First-principles data

[r2SCAN molecular dynamics] bare Pt(111), one impact of a neutral 6.8 eV Xe atom, incident at 45° from the normal, on a line that passes 1.72 Å from Pt at the top and 1.99 Å from Pt at the top, slab at 0 K, depths below the host's highest atom, negative above it (remark: one trajectory, not a mean): nearest-neighbor distance dNN of the projectile at 135.2 fs = 2.57 Å, nearest-neighbor distance dNN of the projectile at 187.8 fs = 2.67 Å, nearest-neighbor distance dNN of the projectile at 237.7 fs = 3.37 Å, nearest-neighbor distance dNN of the projectile at 287.2 fs = 3.95 Å, nearest-neighbor distance dNN of the projectile at 336.8 fs = 4.47 Å
[ωB97M-V/SMD//B3LYP-D4 with 12 explicit outer waters and a learned potential's vibrations] aqueous conversion of [PbF(OH)(H2O)2] (seesaw, singlet) to [PbF(OH)(H2O)] (trigonal pyramidal, singlet), balanced by liquid water (remark: not checked against measurements; unsure by about 10 kJ/mol): ΔG° at 25 °C = 12.0 kJ/mol
[HISS] an O vacancy in amorphous InGaZnO4 of low density (5.53 g/cm³), mean over sites (remark: a learned potential made the glass; not checked against measurements): minimum activation energy for a single vacancy jump, charge state +2 = 0.76 eV
[r2SCAN+rVV10] amorphous Si3N4 with 4.3 NH2 and 4.3 NH per nm², etch step (*N)3Si(NH2) + HF(g) + H2O(g) → (*N)3SiF + H2O(g) + NH3(g) (HF replacing NH2, with H2O as the proton's relay), at the Si that starts bonded to N at 1.72, N at 1.75, N at 1.77 and N at 1.77 Å, whose 1.72 Å bond breaks, 1.16 nm² cell (remark: not checked against measurements; its edge-sharing tetrahedra may be unusually reactive; one patch of a glass that a learned potential made; one site of one small amorphous model; the surface is metastable, as it has a lower form): energy of the separated products relative to the separated reactants = -1.06 eV, E(adsorbed products) − E(separated reactants) = -2.05 eV, energy required to desorb both gaseous products = 0.99 eV
[harmonic transition-state theory on optB88-vdW//rev-vdW-DF2] the reaction Rh(EtCp)(chd)* → Rh(EtCp)* + chd* on Rh(211), chd: 1,3-cyclohexadiene (remark: the same calculation in rev-vdW-DF2 missed its lab check on barriers; DFT didn't follow the whole path): log₁₀ of the forward rate constant kf (s⁻¹) at 200 °C = 13.0, log₁₀ of the forward rate constant kf (s⁻¹) at 300 °C = 13.1, log₁₀ of the forward rate constant kf (s⁻¹) at 400 °C = 13.1, log10 of the reverse rate constant in s⁻¹ at 300 °C, per site at unit coverages = -2.4, log10 of the reaction probability per gas-surface collision at 300 °C = 0.0
[ωB97M-V/SMD//B3LYP-D4] the second transition state in the aqueous cleavage of the Si-O bond of SiH(OH)2-OSiH3 (a cluster model of hydrogen silsesquioxane) by H3PO4, 3 further explicit waters, etchant at 1 mol/L, associative path; at this point: H transfer: Wiberg bond order between the central Si and the leaving O = 0.44, net atomic charge of the silicon centre from intrinsic atomic orbitals = 1.62 e, IAO partial charge of the leaving oxygen atom = -0.93 e
[a collision-limit estimate on CCSD(T)//PBE0-D3(BJ)] gas-phase reaction NHCl2 → NCl2 + H (remark: not checked against measurements): maximum possible log10 k∞ at 200 °C, k∞ in s⁻¹ = -20.5, maximum possible log10 k∞ at 300 °C, k∞ in s⁻¹ = -14.0, maximum possible log10 k∞ at 400 °C, k∞ in s⁻¹ = -9.4
[DFT-HSE06] near-interfacial O_i defect in an a-Al₂O₃/a-InGaZn₄O₇ stack, 5.4 Å into the amorphous Al2O3 from interface 2, bonded to 1 O at charge +2, bonded to 4 Al at charge -2, Fermi level at the VBM of amorphous InGaZn4O7, against O2 molecules (remark: one site in one model; its depth differs with its charge; not checked against measurements): E_form(q = -1) = 3.57 eV